First-principles data

According to PBEsol+DMFT, hexagonal CrSi2 (+1.5% uniaxial strain along [11-20]) has a largest paramagnetic-state d-shell local moment at long times of 0.060 μB and a largest equal-time local magnetic moment of any d shell of 1.808 μB.